With DFT-LDA, we obtain for Ni5Mn3 (space group I4/mmm) a density of states within about 0.2 eV of the Fermi energy of 1.073 states/eV per atom, a spin polarisation of the electronic states near the Fermi level of 16.45 % and a highest spin magnetic moment among all atomic sites of 3.273 μB.
Calculations on CSe (space group Pnma) (pressurized to 0.5 GPa) with r2SCAN+D3(BJ) yield a cell volume per atom of 25.0 Å³/atom.
Calculations on inverse Heusler CoFe2Ge (+1% (110) biaxial strain) with DFT (r2SCAN) yield a density of states within about 0.2 eV of the Fermi energy of 0.703 states/eV per atom, a Fermi velocity averaged over the Fermi surface of 3.576 10⁵ m/s, a spin polarisation of the electronic states near the Fermi level of -42.78 %, a highest spin magnetic moment among all atomic sites of 2.830 μB, an E(ε) − E(0) of 3.017 meV/atom and a mean in-plane normal stress in the tension-positive convention of 3.536 GPa.
With hybrid DFT (HSE06), we obtain for Sn4Ge10SiC (space group P1) a computed minimum vertical band gap of 0.205 eV.
With DFT (r2SCAN), we obtain for Fe13Ge3 (space group Pm-3m) (-0.75% (001) biaxial strain) (remark: doubtful) a cell volume per atom of 12.0 Å³/atom.
With MACE-MPA-0 (machine-learned potential), we obtain for Al8NbTi3 (space group Cm) a cell volume per atom of 15.8 Å³/atom.
With DFT (PBEsol), we obtain for ThSi2-type yttrium disilicide (space group I41/amd) (+3.6% (001) biaxial strain) a density of states within about 0.2 eV of the Fermi energy of 0.478 states/eV per atom and a mean in-plane normal stress in the tension-positive convention of 1.646 GPa.
Calculations on InPd2Hf (space group P4/mmm) (+0.8% (001) biaxial strain) with WC yield a density of states within about 0.2 eV of the Fermi energy of 0.527 states/eV per atom and a Fermi velocity averaged over the Fermi surface of 3.941 10⁵ m/s.
With rev-vdW-DF2, we obtain for Mn6SiC2F6 (space group P-31m) a computed electronic band gap of 0.00 eV.
Calculations on AlNi4Y2Si3 (space group P-4m2) (-1.6% (001) biaxial strain) with DFT (r2SCAN) yield an ε⊥ (normal to the (001) plane) of 1.762 %.
Calculations on AgPt4La (space group F-43m) with DFT (PBEsol) yield a lowest zone-center optical phonon frequency (negative if imaginary) of 61.09 cm⁻¹.
Calculations on Hf4CN2 (space group P1) (P1 ordering, 75% unlike pairs) with DFT (PBEsol) yield a cell volume per atom of 13.3 Å³/atom.